Calculated properties

Cs2MgInSb2 (Ibam)
functional: r2SCAN+rVV10
interband part of Im ε(ω) at a photon energy of 0.5 eV: 0.02
interband part of Im ε(ω) at a photon energy of 0.75 eV: 0.07
interband part of Im ε(ω) at a photon energy of 1 eV: 0.62
interband part of Im ε(ω) at a photon energy of 1.25 eV: 7.2
interband part of Im ε(ω) at a photon energy of 1.5 eV: 8.4
interband part of Im ε(ω) at a photon energy of 2 eV: 12

TiSb (Cmcm)
functional: DFT-r2SCAN
DOS at E<sub>F</sub>: 0.57 per eV per atom

tetragonal Ac<sub>2</sub>Au<sub>3</sub>Al<sub>4</sub>Sn (P-4m2, no. 115)
functional: DFT-r2SCAN
volume: 22.4 Å^3/atom

Cs6H3IBr2 (C2/m)
functional: DFT-HSE06
theoretical E<sub>g</sub>^dir: 4.09 eV
theoretical band gap including spin-orbit coupling: 4.01 eV
theoretical spin-orbit-corrected direct band-gap energy: 4.08 eV